First-principles data

AlMn6Nb2Ti3 (P-3m1, trigonal) was studied in PBEsol, where its Allen–Dynes logarithmic average frequency equals 20.4 meV, its clean-limit London penetration depth equals 92 nm, its clean-limit coherence length equals 34 nm, its spread of SC gap Δ(k) over the FS equals 33 % and its product λ⟨ω²⟩ of EPC constant and mean square phonon frequency equals 347 meV².
Within r²SCAN, WVCoN4 (P1, triclinic) is found to have a magnetic moment per atom of 0.24 Bohr magnetons per atom.
Within r²SCAN, the (001) surface of ZrRh4Ir (P4/mmm) is found to have a surface energy γ of 2.51 J m⁻².
AlMnBa2N3 (P63mc, hexagonal) was studied in r²SCAN, where its density ρ equals 4.65 g/cc, its E_compound − E_competing phases equals 230 meV atom⁻¹, its cohesion energy equals 4.39 eV/atom and its Fermi-level density of states equals 0.27 per eV per atom.
Within r²SCAN, the (10-10) facet of NiAs-type SnIr (P63/mmc, hexagonal) is found to have a surface energy γ of 1.32 J m⁻².
Within r²SCAN, the (001) facet of CoHf4C2 (Cmcm, orthorhombic) is found to have a surface energy γ of 2.28 J m⁻².
MoWZrO7 (P-1, triclinic) was studied in r2SCAN+rVV10, where its average volume per atom equals 11.9 Å3/atom.
Co2Rh4Be3Al2 (R-3m) was studied in r²SCAN, where its density ρ equals 7.95 g/cc, its E_compound − E_competing phases equals 121 meV atom⁻¹, its cohesion energy equals 5.13 eV/atom and its Fermi-level density of states equals 0.29 per eV per atom.
Within r²SCAN, Pd5CoGe3 (Amm2, orthorhombic) is found to have an E_f of -0.38 eV/atom.
Within r²SCAN, Ag2CuHf (P4mm, tetragonal) (remark: the magnetic order is undecided) is found to have a magnetic moment per atom of 0.01 Bohr magnetons per atom.
GaCuTi6 (I4/mmm, tetragonal) was studied in r²SCAN, where its E_f equals -0.20 eV/atom.
Bi4RhScBa3 (C2/m, monoclinic) was studied in r²SCAN, where its magnetic moment per atom equals 0.00 Bohr magnetons per atom.
NiHf2O5 (P-1) was studied in r2SCAN+U, where its E_f equals -3.09 eV/atom.
Cr2NiGeO6 (Pnma, orthorhombic) was studied in r2SCAN+U, where its computed energy gap equals 2.76 eV.
BiLaO2 (P-1, triclinic) was studied in PET-MAD, harmonic, on a structure that the potential relaxed and DFT didn't, where its frequency of the softest zone-centre optic mode with a machine-learning interatomic potential (negative when imaginary) equals 3 cm-1, its highest Γ-point phonon frequency without LO-TO splitting (machine-learning potential) equals 638 cm-1, its minimum phonon frequency over cell-doubling q-points with a machine-learned interatomic potential (negative values denote imaginary frequencies) equals -40 cm-1, its frequency of the most unstable phonon mode with a machine-learned interatomic potential (negative, or 0 if all modes are stable) equals -40 cm-1 and its MLIP maximum phonon frequency equals 638 cm-1.
Within r2SCAN+rVV10, the (011) facet of Cs8O5N9SeF (P1, triclinic) is found to have a surface energy γ of 0.23 J m⁻².
LuCuO3 (R3c) was studied in r2SCAN+U, where its E_f equals -2.19 eV/atom.
Within HSE06, Ag3In(PO4)2 (C2/m) is found to have a computed direct band gap of 3.29 eV.
Within r²SCAN, Zn3Mo2N4 (R3m) (no spin) is found to have an E_f of -0.36 eV/atom.
ZnRh2SnO6 (Cm) was studied in r2SCAN+rVV10, where its average volume per atom equals 11.3 Å3/atom.
NaGaCr2O4 (R3m) was studied in r2SCAN+U (remark: the magnetic order is undecided), where its site magnetic moment (max.) equals 2.47 μB, its abs((N_↑ − N_↓)/(N_↑ + N_↓)) at EF equals 0.00 % and its lowest energy among non-FM spin configurations, referenced to FM equals -26 meV per magnetic atom.
Within r2SCAN+rVV10, TaCN3 (C2/m, monoclinic) is found to have an average volume per atom of 14.8 Å3/atom.
SnCr6Ti6Ge5 (P-62m, hexagonal) was studied in r²SCAN, where its magnetic moment per atom equals 0.59 Bohr magnetons per atom.
Mn2ThGeSi (I4mm, tetragonal) was studied in r²SCAN, where its bulk modulus K equals 102 GPa.
Within r2SCAN+rVV10, VScAsSe2 (P4/nmm, tetragonal) is found to have an E_f of -1.05 eV/atom.
GaZnCuS3 (I212121, orthorhombic) was studied in r²SCAN, where its shear modulus G equals 38 GPa and its elastic modulus equals 99 GPa.
Within r²SCAN, AlGe4 (Cmmm, orthorhombic) is found to have a density ρ of 4.79 g/cc, an E_compound − E_competing phases of 35 meV atom⁻¹, a cohesion energy of 3.79 eV/atom and a Fermi-level density of states of 0.10 per eV per atom.
Within r²SCAN, Mo2SnBa2N4 (P21, monoclinic) (remark: the magnetic order is undecided) is found to have a site magnetic moment (max.) of 0.06 μB, a spontaneous magnetization of 0.00 T, an abs((N_↑ − N_↓)/(N_↑ + N_↓)) at EF of 3 % and a lowest energy among non-FM spin configurations, referenced to FM of 2 meV per magnetic atom.
Within AFQMC on cohesion (against r2SCAN), Be4SiC3 (I-4m2, tetragonal) is found to have an auxiliary-field quantum Monte Carlo correction to the cohesive energy of -0.13 eV/atom.
Within r2SCAN+rVV10, SnCr2Te5 (P21/m, monoclinic) is found to have an E_f of -0.31 eV/atom.
AgAuO·H2O (P21, monoclinic) was studied in r2SCAN+rVV10, where its E_f equals -0.58 eV/atom.
Within r2SCAN+U, CrFeO3 (R3c, rhombohedral) is found to have a shear modulus G of 108 GPa and an elastic modulus of 279 GPa.